Hf4PtS8TeSe, ultrathin sheet | r2SCAN+rVV10 (remark: doubtful: the cell and its end members may not have kept one structure) | mixing enthalpy ΔH_mix with respect to Hf4PtS8Se2 and Hf4PtS8Te2 in the same 2D structure: 0.860 meV per atom